Calculated properties

According to rev-vdW-DF2, 1T-HfTe2 in P-3m1 has a V/N of 30 Å³ per atom.
According to PBEsol, tetragonal VFe2Ge in I4/mmm has a V/N of 11 Å³ per atom.
According to r2SCAN, cubic HfNbF6 in Fm-3m ((111) plane strained biaxially by +1%) has a V/N of 18 Å³ per atom.
According to SevenNet-l3i5+D3(BJ) (machine-learned potential), triclinic BiSb7O12 in P1 has a V/N of 16 Å³ per atom.
According to rev-vdW-DF2, RhSeSO8 in Cm (at 8 GPa) has a V/N of 11 Å³ per atom.
According to r2SCAN, rhombohedral Ag3Cu2NiSb2 in R3m has a V/N of 17 Å³ per atom.
According to GFN1-xTB (tight binding), zincblende SiGe has a V/N of 23 Å³ per atom.
According to HSE06+D3, trigonal Sn3Zr2SSe9 in P3m1 (uniaxial [11-20] strain of +3%) has a V/N of 26 Å³ per atom.